W-Ru-Zn compound WRuZn (space group P4/nmm) by r2SCAN meta-GGA -> B0 227 GPa
Ba-Sn-Bi compound Ba2Sn2Bi (space group Cmmm) by r2SCAN+rVV10 -> formation energy per atom -0.84 eV per atom
LaMg3Rh8 (space group R3m) by r2SCAN meta-GGA -> absorption cross section per unit volume of a small sphere in water from 400 to 700 nm 15 μm²/μm³, absorption cross section per unit volume of a small sphere in water from 700 to 1350 nm 2.8 μm²/μm³
Sr-Ni-Pt-Al compound Sr2NiPtAl4 (space group Amm2) by r2SCAN meta-GGA -> elastic stiffness constant C44 28.4 GPa, elastic stiffness constant C55 31.7 GPa, elastic stiffness constant C66 67.6 GPa
Al2Se2S (space group C2/m) by r2SCAN+rVV10 -> dE_g/dP -64.1 meV/GPa, computed volume deformation potential of the band gap aV 1.77 eV, computed direct band gap deformation potential ∂Eg,dir/∂ln V 1.46 eV, bulk modulus −V(∂P/∂V) 27.6 GPa
Tl3Ca2OsO6 (thallium calcium osmium oxide) (space group C2/m) by r2SCAN meta-GGA -> net spin moment 0.00 μB per atom
PaNH2 (space group Pmmn) by r2SCAN meta-GGA -> energy spacing of the two uppermost valence bands 1.39 eV
Sr2LaSbO6 (space group P21/c), 121Sb nuclear gamma resonance (NGR) spectrum by r2SCAN meta-GGA -> δIS (Sb, rel. to InSb) 8.03 mm/s, quadrupolar coupling constant at the Sb nucleus -0.56 mm/s, main component Vzz of the EFG tensor at Sb 1.28 ×10²¹ V/m², asymmetry parameter of the electric field gradient at Sb 0.91
Ba-Sr-Pt compound Ba2Sr6Pt (space group Fm-3m) by r2SCAN meta-GGA -> average QTAIM atomic volume of Ba 53.6 Å^3, average QTAIM atomic volume of Sr 50.8 Å^3, average QTAIM atomic volume of Pt 60.9 Å^3
IrVI6 (iridium vanadium iodide) (space group P-31m) by r2SCAN+U+rVV10 -> volume per atom 34.5 Å3/atom
6H-perovskite Ba3SmIr2O9 by r2SCAN meta-GGA -> formation energy per atom -2.33 eV per atom
Mg-Zn-Ga compound Mg4Zn3Ga (space group R-3m) by r2SCAN meta-GGA -> average QTAIM charge of Mg 1.55 e, average QTAIM charge of Zn -1.47 e, average QTAIM charge of Ga -1.77 e